{"compound": "Sn2F3Br", "space_group": "Cmcm, orthorhombic", "method": "r²SCAN+SOC", "orientationally averaged effective hole mass (harmonic average) [m₀]": 0.799}
{"compound": "NiLuZn", "space_group": "P-62m, hexagonal", "method": "HSE06", "remark": "without LO-TO splitting", "highest phonon wavenumber at q = 0 (without LO–TO splitting) [cm^-1]": 200}
{"compound": "SrB2PtO6", "space_group": "R-3, rhombohedral", "system": "+3% biaxial strain parallel to (11-20), zero out-of-plane strain", "method": "PBEsol", "static dielectric constant ε0": 9.8}
{"compound": "KLu2NbO6", "space_group": "C2/m, monoclinic", "method": "r²SCAN+D3(BJ)", "remark": "doubtful", "electron band mass [m₀]": 3.01}
{"compound": "ZrNi2Sb", "space_group": "P6_3/mmc, hexagonal", "method": "LDA", "density of states N(E) averaged over approximately EF ± 0.2 eV [states/eV per atom]": 0.718}
{"compound": "Sc2HfPt3", "space_group": "Immm, orthorhombic", "method": "SevenNet-l3i5 (machine-learned potential)", "B0 [GPa]": 149}
{"compound": "Fr2Na3I2Br3", "space_group": "C2/m", "method": "PBEsol", "B0 [GPa]": 14}
{"compound": "TaIr5Al4", "space_group": "P4/mmm", "method": "r2SCAN", "electron-phonon resistivity at 300 K [μΩ cm]": 4.9}
{"compound": "Zr3Si3N8", "space_group": "R-3m, rhombohedral", "method": "HSE06", "average volume per atom [Å3/atom]": 10.8}
{"compound": "YAu4Ag2", "space_group": "I4/mmm, tetragonal", "method": "PBEsol", "heat of formation [eV per atom]": -0.38}
{"compound": "chalcopyrite ZnSnP2", "space_group": "I-42d", "system": "+1.6% uniaxial strain along [001], other dimensions held", "method": "PET-OMat-S (machine-learned potential)", "remark": "without LO-TO splitting", "highest phonon wavenumber at q = 0 (without LO–TO splitting) [cm^-1]": 334}
{"compound": "Co2NbSi2", "space_group": "I4/mmm", "method": "SevenNet-l3i5 (machine-learned potential)", "average volume per atom [Å3/atom]": 12.7}